Crystal; Symmetry; Functional; Shear modulus of elasticity [GPa]; Young's modulus [GPa]; Poisson's ratio ν; Crystal density [g/cm3]; Bulk modulus of elasticity [GPa]; Universal anisotropy index A^U
Hf2Pt2InSb; I-42d; r2SCAN meta-GGA; 68.2; 177; 0.30; 12.8; 149; 0.10
BaV₃O₈; P2₁/m; r2SCAN+U; 32.9; 85.7; 0.30; 4.29; 68.1; 1.8
Sc2CrPd9; P4/mmm; r2SCAN meta-GGA; 58.6; 157; 0.34; 9.88; 160; 1.4
Mg4Ag2Ga5; P2/m; r2SCAN meta-GGA; 24.4; 64.8; 0.33; 5.49; 62.9; 0.34
TlEr₂Cu₃S₅; Cmcm; r2SCAN meta-GGA; 34.8; 88.6; 0.27; 6.77; 65.0; 0.28
MnAgZn₄; P4/mmm; r2SCAN meta-GGA; 38.1; 101; 0.33; 8.03; 99.9; 2.5
Ca₂CuSb₂; Cmc2₁; r2SCAN+rVV10; 18.6; 48.4; 0.30; 4.83; 32.0; 3.3
InSn2Sb; I-42d; r2SCAN+rVV10; 21.0; 54.0; 0.29; 5.59; 42.2; 0.57